Computed values

At the r2SCAN+rVV10 level, Rb2TeS in Pnma shows a calculated direct band gap of 2.15 eV and a calculated E_gap with SO coupling of 2.08 eV.